DD-r²SCAN gives the complex formed by Sn substituting for In and an In monovacancy in bixbyite indium oxide in No. 206 (6-fold O-coordinated In site (mean distance 2.18 Å) and 6-fold O-coordinated In site (mean distance 2.19 Å), total magnetic moment 2 μB for q = +2 and 1 μB for q = +1) (remark: such values missed their lab check) a Franck–Condon shift dFC in charge state +2, from the geometry of charge state +1 of 1.05 eV, a Huang–Rhys factor on the q = +2 potential energy surface, starting from the q = +1 structure of 33, a 1D effective phonon energy ħΩ, charge +2, +2/+1 CCD of 28 meV, a Franck–Condon shift dFC in charge state +1, from the geometry of charge state +2 of 1.17 eV, a Huang–Rhys factor on the q = +1 potential energy surface, starting from the q = +2 structure of 33 and a 1D effective phonon energy ħΩ, charge +1, +2/+1 CCD of 31 meV.
HSE gives Co substituting for Si in 3C-silicon carbide in No. 216 (total magnetic moment 3 μB for q = 0 and 4 μB for q = -1, metastable configuration at q = 0) (remark: the spin is unsure; such values missed their lab check) a Franck–Condon shift dFC in charge state 0, from the geometry of charge state -1 of 0.27 eV, a Huang–Rhys factor on the q = 0 potential energy surface, starting from the q = -1 structure of 4.3, a 1D effective phonon energy ħΩ, charge 0, 0/-1 CCD of 53 meV, a Franck–Condon shift dFC in charge state -1, from the geometry of charge state 0 of 0.29 eV, a Huang–Rhys factor on the q = -1 potential energy surface, starting from the q = 0 structure of 4.2 and a 1D effective phonon energy ħΩ, charge -1, 0/-1 CCD of 58 meV.
HSE gives the complex formed by Ga substituting for Al and a H interstitial in alpha-alumina in No. 167 (net magnetization 0 μB (q = -1), 1 μB (q = -2)) (remark: from an extrapolated curve; such values missed their lab check) a Franck–Condon shift dFC in charge state -2, from the geometry of charge state -1 of 1.68 eV and a Huang–Rhys factor on the q = -2 potential energy surface, starting from the q = -1 structure of 31.
DD-r²SCAN predicts that Ti on Hf's site next to interstitial N in monoclinic HfO2 in P21/c (net spin 0 μB at charge +1 and 1 μB at charge 0, in a metastable form at charge 0) (remark: one charge is never the lowest (negative U); such values missed their lab check) has a Franck–Condon shift dFC in charge state +1, from the geometry of charge state 0 of 0.98 eV, a Huang–Rhys factor on the q = +1 potential energy surface, starting from the q = 0 structure of 18, a 1D effective phonon energy ħΩ, charge +1, +1/0 CCD of 47 meV, a Franck–Condon shift dFC in charge state 0, from the geometry of charge state +1 of 1.00 eV, a Huang–Rhys factor on the q = 0 potential energy surface, starting from the q = +1 structure of 19 and a 1D effective phonon energy ħΩ, charge 0, +1/0 CCD of 45 meV.
HSE predicts that Ge on Si's site next to interstitial Si in diamond cubic Si in Fd-3m (net spin 0 μB at charge +2 and 1 μB at charge +1) (remark: one charge is never the lowest (negative U); such values missed their lab check) has a Franck–Condon shift dFC in charge state +2, from the geometry of charge state +1 of 0.35 eV, a Huang–Rhys factor on the q = +2 potential energy surface, starting from the q = +1 structure of 18, a 1D effective phonon energy ħΩ, charge +2, +2/+1 CCD of 19 meV, a 1D effective phonon energy ħΩ, charge +1, +2/+1 CCD of 18 meV and an emission FWHM at 0 K for hole capture in charge state +1 of 0.20 eV.
HSE predicts that the complex formed by Be substituting for Ga and Zn substituting for Ga in hexagonal gallium nitride (net magnetization 1 μB (q = +1), 0 μB (q = 0)) (remark: one charge is never the lowest (negative U); from an extrapolated curve; such values missed their lab check) has a Franck–Condon shift dFC in charge state +1, from the geometry of charge state 0 of 1.06 eV and a Huang–Rhys factor on the q = +1 potential energy surface, starting from the q = 0 structure of 20.